First-principles data

At the RPBE//rev-vdW-DF2 level, the ALD surface step Ti(C<sub>2</sub>H<sub>5</sub>)F<sub>3</sub>* + H* → TiF<sub>3</sub>* + C<sub>2</sub>H<sub>6</sub>* on the Al-terminated γ-TiAl(110) slab (remark: this method puts whole depositions too far uphill; may include the slab's own magnetism) shows a reaction energy E<sub>rxn</sub>, non-interacting separate adsorbates of 0.00 eV. At the r²SCAN+rVV10//rev-vdW-DF2 level, the CH<sub>3</sub>CH* fragmentation step giving CH<sub>3</sub>* + CH* on an Ir(111) slab (remark: not checked against measurements) shows a reaction energy E<sub>rxn</sub>, non-interacting separate adsorbates of -0.55 eV. According to optB88-vdW//r²SCAN+rVV10, the reaction O-H* + HfCp(NMe2)3 → O-Hf(C5H5)(NMe2)2* + HNMe2 (HfCp(NMe2)3 = (cyclopentadienyl)tris(dimethylamido)hafnium) at a full inhibitor layer of trimethoxy(propyl)silane (bound by Si(nPr)(OMe)3 + H* → SiC5H13O2* + CH4O; 2.8 per nm²) on amorphous SiO<sub>2</sub> with 4.1×10¹⁴ OH/cm² (slab cell with a surface area of 1.45 nm²) (remark: not checked against measurements; one patch of a glass that a learned potential made; the slab has a lower form) has an energy of the separated products relative to the separated reactants of 1.14 eV. At the RPBE//r²SCAN+rVV10 level, the reaction BH3(g) → BH2* + H* (dissociative adsorption) at neighbouring atoms of two dimers in one row (bare Si and bare Si) on clean Si(001) 2×1 (lateral cell area of 2.36 nm²) (remark: not checked against measurements; the path was followed in a higher electronic state) shows an E(product) − E(separated reactants) of -1.29 eV. At the optB88-vdW//rev-vdW-DF2 level, the reaction cyclo[C(CCH)CHCHCHCHCH]* → cyclo[C(CCH)CCHCHCHCH]* + H* on Mo(110) precovered with 10.7 O per nm² (lateral cell area: 1.12 nm²) (remark: not checked against measurements; the layer rearranges into a higher form than its reference, and a lower one may exist; the layer rearranges into a lower form than its reference; the layer has a lower arrangement that the search missed) shows a reaction energy E<sub>rxn</sub>, non-interacting separate adsorbates of 0.42 eV. According to r²SCAN+rVV10, the reaction C (second layer) + Ge (top layer) → C (top layer) + Ge (second layer) (direct exchange between the top two layers; the two bonded atoms swap places directly, with no adatom or vacancy to help) on clean Si(001)-(2×1) capped with a single atomic layer of Ge (lateral cell area of 2.36 nm²) (remark: not checked against measurements) has an energy of reaction of 0.13 eV. According to r²SCAN+rVV10//rev-vdW-DF2, H<sub>2</sub>_ads + F_ads -> HF_ads + H_ads on RhAl(110) (mixed Al/Rh-terminated) (remark: not checked against measurements) has a reaction energy E<sub>rxn</sub>, non-interacting separate adsorbates of 0.73 eV. According to RPBE//rev-vdW-DF2, the reaction CH3C(CH)C(CH2)CH2* → CH3C(C)C(CH2)CH2* + H* on Ru(10-15) (remark: not checked against measurements) has a reaction energy E<sub>rxn</sub>, non-interacting separate adsorbates of -0.49 eV.